Calculated properties

A defect pair of substitutional Sn and substitutional Au in c-silicon (ground-state configuration in each charge state) was studied in r2SCAN (remark: the spin is unsure), where its transition level ε(+1/0) measured from the VBM equals 0.18 eV, its pressure coefficient of ε(+1/0) − E_V equals 0 meV/GPa and its pressure coefficient of E_C − ε(+1/0) equals -18 meV/GPa. The reaction BCl2* → BCl* + Cl* (decomposition of an adsorbed fragment; the group's Cl moves to a surface Ge atom that is three or more bonds from its site, and its B atom bonds to a surface Ge atom that is bonded to its site) at neighbouring atoms of two dimers in one row (Ge-BCl2 and Ge-Cl) on otherwise clean Ge(001)-2×1 (2.56 nm² cell) was studied in r2SCAN+rVV10 (remark: this method missed its lab check on barriers; other bonds change too), where its ΔE‡_rev equals 0.71 eV. An O atom (bonded to 1 In, 1 Ga and 1 Zn; 2.14 Å from the defect) at interstitial H (charge -1; as a hydroxyl; nearest metals Zn at 2.5 Å, Ga at 2.5 Å, Zn at 2.5 Å, Ga at 2.7 Å and Zn at 3.0 Å) in amorphous mixed oxide of indium, gallium and zinc in the atomic proportions 1:3:6 was studied in LAK on r2SCAN geometries (remark: such values missed their lab check; a learned potential made the glass; metals trap two of the electrons, and in HSE06 such forms are almost never as stable as charge +1; includes a lasting rearrangement of the glass), where its C_Q(¹⁷O) equals 4.10 MHz. Within rev-vdW-DF2, the band of the antisymmetric Si-O stretch of O bonded to two Si (one mode per cell) at the reacting site after the step O-SiMe3* + SiH2(NEt2)2 → O-SiH2(NEt2)* + SiMe3(NEt2) (earlier: SiMe3(NMe2) binds at O-H and loses NMe2 as HNMe2) on hydroxylated (101) face of α-cristobalite SiO₂ with 4.9 OH nm⁻² present as single silanols (1.6 nm² surface cell) (remark: the product may have lower forms) is found to have a ⟨d⟩ of the stretching bonds of 1.633 Å. Within harmonic transition-state theory on RPBE//rev-vdW-DF2, the reaction Ir(CH2CHCHCH2)(Cp)* + O* → Ir(CH2CHCCH2)(Cp)* + OH* on Ir(211) (remark: the barrier may be far too high, as the path may not begin at the reactant's lowest pose) is found to have a log10 of the forward rate constant in site⁻¹ s⁻¹ at 400 °C and unit coverages of -0.1. Within r2SCAN, a He interstitial in Al (aluminum) (space group Fm3̄m, cubic) (a further low-energy defect structure, 4 Al adjacent to the He atom, which lies 1.72 Å from the closest ideal Al site) is found to have a He Bader charge of -0.20 e and a Bader atomic volume of helium of 5.5 Å3. TiSi2 (space group P6222) (C40 structure, in shear on (0001) along [-12-10], other stresses relaxed) was studied in r2SCAN (remark: past the first instability in r2SCAN), where its τ_true at shear strain γ = 27% equals 17.5 GPa, its τ_true at shear strain γ = 28% equals 17.4 GPa, its τ_true at shear strain γ = 28.9% equals 17.2 GPa, its τ_true at shear strain γ = 29.8% equals 16.7 GPa and its τ_true at shear strain γ = 31.5% equals 15.9 GPa. The reaction Si-O + H2S → Si-SH + H-O of one molecule with one Si-O bond in Si₃₂P₄O₇₄ model of phosphosilicate glass with one phosphorus atom per eight silicon atoms (reaction at the bond whose TS lies lowest of those examined) was studied in PBE0-D3(BJ) on r2SCAN+rVV10 geometries (remark: barely checked against measurements; the glass is a bond-switching model; probably about 0.2 eV too low, to judge by coupled cluster on molecules), where its reaction barrier measured from the molecule's most stable state beside the bond equals 1.38 eV. O-vacancy defect near the interface between Al₂O₃ and In₀.₅Ga₀.₅As(110) (5.5 Å into the amorphous Al2O3 from interface 2, the lower (110) face of In0.5Ga0.5As against Al2O3, at a site bonded to 3 Al) was studied in r2SCAN (remark: one site in one model; shallow levels aren't counted), where its defect charge q stable over the whole In₀.₅Ga₀.₅As bandgap equals 0.00 e. the reaction 2 Ni(CH2CHCH2)Cp(g) + 7 [Al(CH3)2Cl]2(g) + 17/2 H2(g) → Ni2Al3(s) + 2 Al(CH2CHCH2)(CH3)2(g) + 2 AlCp(g) + 7 Al(CH3)Cl2(g) + 17 CH4(g) was studied in ωB97M(2) with measured sublimation enthalpies and rev-vdW-DF2's formation energy of the solid (remark: the same calculation in ωB97M-V missed its lab check), where its enthalpy of reaction at 298 K equals 0.42 eV. Within PBEsol on HSE06 geometries, Li on Ga's site next to Sn on Ga's site in beta-Ga2O3 (space group C2/m) (charge 0, spin 1/2, on the Ga site with 6 O at a mean 2.00 Å and the Ga site with 6 O at a mean 2.00 Å, about C1 symmetry, nucleus: Ga with 4 O at 1.81 to 1.90 Å, 1.9 Å from the atom with the most spin) (remark: the isotropic part lacks core polarization) is found to have a gallium-69 contact hyperfine constant of -70.9 MHz and an anisotropic part (A∥ − a_iso)/2 of the ⁶⁹Ga hyperfine interaction of 2.19 MHz. Within CCSD(T)//ωB97X-D3(BJ), the reaction of SiF(OH)₃ with H₂O to form Si(OH)₄ and HF in the gas phase (remark: the same calculation in ωB97M-V missed its lab check on activation energies) is found to have a H(TS) − H(separated reactants) at 298 K on the singlet (S = 0) surface of 102.9 kJ/mol.